AlN, arsenic atom occupying a nitrogen lattice site, charge +2, spin 1, about Cs symmetry, nucleus: Al with 3 N at 1.83 to 1.85 Å and 1 As at 2.37 Å, 2.37 Å from the atom with the most spin, mean of 2 alike by hybrid DFT (HSE06) => e²qQ/h of ²⁷Al 17.6 MHz, η 0.22, local spin population from Voronoi analysis 0.075 electrons, N_s↑ − N_s↓ in the atom's PAW sphere -0.001 electrons, spin-up minus spin-down p occupation in the atom's PAW sphere 0.018 electrons, N_d↑ − N_d↓ in the atom's PAW sphere 0.014 electrons
α-Al2O3 (R-3c), Si on Al's site next to a vacancy of O, charge -2, spin 1/2, about C1 symmetry, nucleus: Al with 5 O at 1.79 to 2.16 Å, 2.33 Å from the atom with the most spin by r²SCAN on HSE06 geometries => e²qQ/h of ²⁷Al -14.9 MHz, local spin population from Voronoi analysis 0.052 electrons